Simulation summary

PET-MAD-S 1.6 (machine-learned potential) predicts that titanium zirconium molybdenum carbide (Ti$_{4}$ZrMo$_{3}$C$_{4}$) (space group R3m) (remark: doubtful: the cell is unstable against strain in DFT) has an elastic stiffness c44 of 69.75 GPa, a VRH Poisson's ratio of 0.326, a polycrystalline longitudinal sound velocity of 6.450 km s⁻¹, a transverse sound velocity v$_{t}$ of the polycrystalline aggregate of 3.280 km s⁻¹ and a Debye temperature from elastic constants of 463.1 K.
MACE-MPA-0 (machine-learned potential) predicts that ZrPt6Si4 (space group P-6m2) has an elastic stiffness c44 of 44.18 GPa, a VRH Poisson's ratio of 0.407, a polycrystalline longitudinal sound velocity of 4.263 km s⁻¹, a transverse sound velocity v$_{t}$ of the polycrystalline aggregate of 1.684 km s⁻¹ and a Debye temperature from elastic constants of 228.1 K.
DFT (PBEsol) gives manganese cobalt fluoride (MnCoF$_{6}$) (space group R$\bar{3}$) (remark: not the ground state) an elastic stiffness c44 of 50.88 GPa, a largest local spin magnetic moment μ$_{spin}$ of 2.571 Bohr magnetons, a VRH Poisson's ratio of 0.078, a polycrystalline longitudinal sound velocity of 4.406 km s⁻¹, a transverse sound velocity v$_{t}$ of the polycrystalline aggregate of 2.981 km s⁻¹ and a Debye temperature from elastic constants of 422.1 K.
PET-OMAD-S (machine-learned potential) gives cesium lithium platinum fluoride (CsLiPtF$_{6}$) (space group P312) an elastic stiffness c44 of 11.63 GPa, a VRH Poisson's ratio of 0.315, a polycrystalline longitudinal sound velocity of 2.859 km s⁻¹, a transverse sound velocity v$_{t}$ of the polycrystalline aggregate of 1.485 km s⁻¹ and a Debye temperature from elastic constants of 189.7 K.
r2SCAN meta-GGA gives intermetallic Pt$_{3}$Ni$_{2}$Ag (space group P4/mmm) (remark: doubtful) an elastic stiffness c44 of 85.31 GPa, a VRH Poisson's ratio of 0.340, a polycrystalline longitudinal sound velocity of 4.347 km s⁻¹, a transverse sound velocity v$_{t}$ of the polycrystalline aggregate of 2.140 km s⁻¹ and a Debye temperature from elastic constants of 295.7 K.
MACE-MPA-0 (machine-learned potential) predicts that SrCu4P2 (space group R-3m) has an elastic stiffness c44 of 32.79 GPa, a VRH Poisson's ratio of 0.341, a polycrystalline longitudinal sound velocity of 4.571 km s⁻¹, a transverse sound velocity v$_{t}$ of the polycrystalline aggregate of 2.245 km s⁻¹ and a Debye temperature from elastic constants of 298.0 K.
PET-OMAD-S (machine-learned potential) predicts that CsMgAs (space group P4/nmm) has an elastic stiffness c44 of 12.02 GPa, a VRH Poisson's ratio of 0.214, a polycrystalline longitudinal sound velocity of 3.152 km s⁻¹, a transverse sound velocity v$_{t}$ of the polycrystalline aggregate of 1.901 km s⁻¹ and a Debye temperature from elastic constants of 201.5 K.
PET-OMAD-S (machine-learned potential) gives ZnCd$_{2}$SeTe$_{2}$ (space group P3m1) an elastic stiffness c44 of 15.13 GPa, a VRH Poisson's ratio of 0.335, a polycrystalline longitudinal sound velocity of 3.417 km s⁻¹, a transverse sound velocity v$_{t}$ of the polycrystalline aggregate of 1.703 km s⁻¹ and a Debye temperature from elastic constants of 182.8 K.
DFT (PBEsol) predicts that intermetallic Sr$_{2}$Pb (space group Fm$\bar{3}$m) has an elastic stiffness c44 of 12.66 GPa, a VRH Poisson's ratio of 0.246, a polycrystalline longitudinal sound velocity of 3.008 km s⁻¹, a transverse sound velocity v$_{t}$ of the polycrystalline aggregate of 1.745 km s⁻¹ and a Debye temperature from elastic constants of 165.3 K.
PET-OMat-S (machine-learned potential) predicts that Nb2FePtSn2 (space group I-42d) has an elastic stiffness c44 of 62.07 GPa, a VRH Poisson's ratio of 0.329, a polycrystalline longitudinal sound velocity of 5.113 km s⁻¹, a transverse sound velocity v$_{t}$ of the polycrystalline aggregate of 2.581 km s⁻¹ and a Debye temperature from elastic constants of 321.5 K.
SevenNet-l3i5 (machine-learned potential) predicts that strontium iridium fluoride (SrIrF$_{6}$) (space group R$\bar{3}$) has an elastic stiffness c44 of 15.24 GPa, a VRH Poisson's ratio of 0.136, a polycrystalline longitudinal sound velocity of 2.501 km s⁻¹, a transverse sound velocity v$_{t}$ of the polycrystalline aggregate of 1.624 km s⁻¹ and a Debye temperature from elastic constants of 195.3 K.
DFT (PBEsol) gives intermetallic NbCo$_{4}$Ag (space group F$\bar{4}$3m) an elastic stiffness c44 of 104.4 GPa, a largest local spin magnetic moment μ$_{spin}$ of 0.898 Bohr magnetons, a VRH Poisson's ratio of 0.304, a polycrystalline longitudinal sound velocity of 5.870 km s⁻¹, a transverse sound velocity v$_{t}$ of the polycrystalline aggregate of 3.117 km s⁻¹ and a Debye temperature from elastic constants of 450.6 K.
DFT (PBEsol) predicts that Al$_{3}$B$_{3}$As$_{4}$Sb$_{2}$ (space group P3m1) has an elastic stiffness c44 of 34.50 GPa, a VRH Poisson's ratio of 0.284, a Vickers hardness predicted by an empirical model of 6.111 GPa, a polycrystalline longitudinal sound velocity of 5.383 km s⁻¹, a transverse sound velocity v$_{t}$ of the polycrystalline aggregate of 2.957 km s⁻¹ and a Debye temperature from elastic constants of 363.8 K.
DFT (PBEsol) gives LiZrRhSi (space group F-43m) an elastic stiffness c44 of 101.3 GPa, a VRH Poisson's ratio of 0.290, a polycrystalline longitudinal sound velocity of 6.257 km s⁻¹, a transverse sound velocity v$_{t}$ of the polycrystalline aggregate of 3.405 km s⁻¹ and a Debye temperature from elastic constants of 465.4 K.
PET-MAD-S 1.6+D3(BJ) (machine-learned potential) predicts that BiInK$_{2}$I$_{6}$ (space group R$\bar{3}$) has an elastic stiffness c44 of 7.02 GPa, a VRH Poisson's ratio of 0.348, a polycrystalline longitudinal sound velocity of 2.194 km s⁻¹, a transverse sound velocity v$_{t}$ of the polycrystalline aggregate of 1.060 km s⁻¹ and a Debye temperature from elastic constants of 99.39 K.
DFT (PBEsol) predicts that lithium yttrium platinum silicide (LiYPtSi) (space group F$\bar{4}$3m) has an elastic stiffness c44 of 39.61 GPa, a VRH Poisson's ratio of 0.350, a polycrystalline longitudinal sound velocity of 4.550 km s⁻¹, a transverse sound velocity v$_{t}$ of the polycrystalline aggregate of 2.187 km s⁻¹ and a Debye temperature from elastic constants of 289.0 K.
DFT (PBEsol) predicts that intermetallic LaYAg$_{2}$ (space group Fm$\bar{3}$m) has an elastic stiffness c44 of 25.25 GPa, a polarization-averaged intraband plasma energy of 4.546 eV, an orientationally averaged ρλ figure of merit of 11.87 10⁻¹⁶ Ω m², a VRH Poisson's ratio of 0.359, a polycrystalline longitudinal sound velocity of 3.531 km s⁻¹ and a transverse sound velocity v$_{t}$ of the polycrystalline aggregate of 1.656 km s⁻¹.
PET-MAD-S 1.6 (machine-learned potential) gives ordered Ba$_{0.5}$Sr$_{0.5}$WO$_{4}$ (space group I$\bar{4}$m2) an elastic stiffness c44 of 17.20 GPa, a Γ-point frequency of the computational cell's topmost phonon branch of 955.5 1/cm, a VRH Poisson's ratio of 0.336, a polycrystalline longitudinal sound velocity of 4.099 km s⁻¹, a transverse sound velocity v$_{t}$ of the polycrystalline aggregate of 2.035 km s⁻¹ and a Debye temperature from elastic constants of 258.8 K.
PET-MAD-S 1.6 (machine-learned potential) gives intermetallic Ru$_{2}$CuAl (space group P4mm) an elastic stiffness c44 of 166.7 GPa, a VRH Poisson's ratio of 0.277, a polycrystalline longitudinal sound velocity of 5.982 km s⁻¹, a transverse sound velocity v$_{t}$ of the polycrystalline aggregate of 3.324 km s⁻¹ and a Debye temperature from elastic constants of 468.2 K.
PET-MAD-S 1.6 (machine-learned potential) predicts that magnesium cadmium zinc oxide (MgCd$_{2}$Zn$_{3}$O$_{6}$) (space group P3m1) has an elastic stiffness c44 of 22.58 GPa, a VRH Poisson's ratio of 0.388, a polycrystalline longitudinal sound velocity of 5.348 km s⁻¹, a transverse sound velocity v$_{t}$ of the polycrystalline aggregate of 2.286 km s⁻¹ and a Debye temperature from elastic constants of 325.8 K.
SevenNet-0 (machine-learned potential) predicts that titanium nickel germanide (TiNiGe) (space group P$\bar{6}$m2) has an elastic stiffness c44 of 84.89 GPa, a VRH Poisson's ratio of 0.324, a polycrystalline longitudinal sound velocity of 6.229 km s⁻¹, a transverse sound velocity v$_{t}$ of the polycrystalline aggregate of 3.177 km s⁻¹ and a Debye temperature from elastic constants of 444.3 K.
PET-OMat-S (machine-learned potential) predicts that intermetallic MnNbPt$_{2}$ (space group P4/mmm) has an elastic stiffness c44 of 133.4 GPa, a VRH Poisson's ratio of 0.252, a polycrystalline longitudinal sound velocity of 4.777 km s⁻¹, a transverse sound velocity v$_{t}$ of the polycrystalline aggregate of 2.750 km s⁻¹ and a Debye temperature from elastic constants of 367.4 K.
SevenNet-0+D3(BJ) (machine-learned potential) gives SnSbSe3 (space group R-3) (remark: doubtful: it relaxed to a cell whose proportions differ from the given one's by over 8%) an elastic stiffness c44 of 9.55 GPa and a VRH Poisson's ratio of 0.409.
MACE-MPA-0 (machine-learned potential) gives intermetallic Zr$_{3}$AgZn$_{2}$ (space group P4/mmm) an elastic stiffness c44 of 63.30 GPa, a VRH Poisson's ratio of 0.341, a polycrystalline longitudinal sound velocity of 4.335 km s⁻¹, a transverse sound velocity v$_{t}$ of the polycrystalline aggregate of 2.131 km s⁻¹ and a Debye temperature from elastic constants of 266.4 K.